First-principles data

When an isolated system of one neutral potassium atom and one neutral lanthanum atom (lowest-energy state found, zero impact parameter, as a function of c.m. collision energy) is calculated with scalar-relativistic ωB97M-V (remark: not checked against measurements), the distance of closest approach (at 1000 eV) is 0.604 Å and the distance of closest approach (at 3000 eV) is 0.4162 Å.

We ran r2SCAN+rVV10 on polar orthorhombic (Pca21) Hf₀.₅Zr₀.₅O₂ with Mg on 3.12% of the cation sites and compensating vacancies on 1.56% of the O sites ((001) thin film under -2% biaxial strain, one quasirandom Zr₁₆Hf₁₅MgO₆₃ supercell) and found that its effective coordination number of Mg is 5.6, its mean bond length of Mg is 2.093 Å, its effective coordination number of Hf is 6.7, its mean bond length of Hf is 2.112 Å, its effective coordination number of Zr is 6.7 and its mean bond length of Zr is 2.127 Å.